compound & symmetry & method & result \\
\hline
In₂Sn & C2/m & r2SCAN meta-GGA & number of 5p electrons per tin atom in filled states 2.4; EF-referenced center of mass of the occupied Sn 5p partial DOS -2.87 eV \\
ScHf₃P₄ & P2/c & r2SCAN meta-GGA & number of 3d electrons per scandium atom in filled states 1.9; EF-referenced center of mass of the occupied Sc 3d partial DOS -3.49 eV; number of 5d electrons per hafnium atom in filled states 3.1; number of 3p electrons per phosphorus atom in filled states 3.9; EF-referenced center of mass of the occupied P 3p partial DOS -4.27 eV \\
YSc₃In₄ & Pmma & r2SCAN meta-GGA & Y 4d partial density of states at the Fermi level per eV per Y atom 0.52; Sc 3d partial density of states at the Fermi level per eV per Sc atom 0.65; In 5s partial density of states at the Fermi level per eV per In atom 0.036; In 5p partial density of states at the Fermi level per eV per In atom 0.12 \\
EuYbSi₄N₇ & P6₃mc & r2SCAN meta-GGA & interband imaginary permittivity ε″ at 0.5 eV 0.10; interband imaginary permittivity ε″ at 0.75 eV 0.06; interband imaginary permittivity ε″ at 1 eV 0.26; interband imaginary permittivity ε″ at 1.25 eV 0.01; interband imaginary permittivity ε″ at 1.5 eV 0.11; interband imaginary permittivity ε″ at 2 eV 0.11 \\
Mg2PBr & R-3m & r2SCAN shifted to the HSE06 gap & refractive index at 589 nm (E ⊥ c) 2.61; c-axis refractive index at 589 nm 2.51 \\
Na₂CaCeSe₄ & P2/m & r2SCAN+rVV10 & calculated direct gap Eg^dir 0.98 eV \\
MnSeO₄ (manganese selenate) & Cmcm & r2SCAN+U & net magnetization 0.00 μ_B/atom \\
K₂AgU₂Se₆ & C2/m & r2SCAN+rVV10 & net magnetization 0.27 μ_B/atom \\
Eu₂AlH₇ & C2/c & HSE06 hybrid DFT & calculated direct gap Eg^dir 2.08 eV \\
CsHgAuS₂ & Cmme & r2SCAN+SOC & magnitude of the valence-band spin splitting 0.00 meV; spin-splitting parameter α of the valence band 0.00 eV Å; spin splitting ΔCB 0.00 meV; spin-splitting parameter α of the conduction band 0.00 eV Å \\
Y₂AgGe & Amm2 & r2SCAN meta-GGA & mean Bader atomic volume of yttrium 17.2 Å³; mean Bader atomic volume of silver 30.7 Å³; mean Bader atomic volume of germanium 31.5 Å³ \\
Sc5InGa4 & P4/mmm & r2SCAN meta-GGA & free-carrier plasma energy without interband screening 3.11 eV; minimum unscreened ħω_p over polarizations 2.24 eV; lowest-energy plasmon 13.97 eV; plasmonic figure of merit −ε′/ε″ at 633 nm 0.05; solar absorptivity of the opaque material 41 %; visible light transmittance of a 10 nm film 20 % \\
Cs₂KHTe & P4/mmm & r2SCAN+rVV10 shifted to the HSE06 gap & zero-frequency electronic refractive index 1.99; ε_inf 3.94; real refractive index (589 nm) 2.11; long-wavelength birefringence 0.046; birefringence at 589 nm 0.072; lowest photon energy with direct absorption coefficient α_dir ≥ 1 μm⁻¹ 2.90 eV \\
Sc3Al2B2 & Cmmm & r2SCAN meta-GGA & N(EF) 0.30 per eV per atom \\
Cs2SrCo3F12 & C2/m & r2SCAN+U & principal component of the electric field gradient at the cesium site -3.05 ×10²¹ V/m²; EFG asymmetry parameter η at the Cs site 0.76; unsigned quadrupole coupling constant (QCC) of Cs 0.253 MHz; highest-frequency Cs NQR line 0.051 MHz; principal component of the electric field gradient at the strontium site -7.67 ×10²¹ V/m²; EFG asymmetry parameter η at the Sr site 0.76 \\
Na₃Sr₃BiSb₂ & P-62m & r2SCAN+rVV10 & in-plane (ab) hole effective mass 1.9 m_0; mh* (∥ c) 0.21 m_0 \\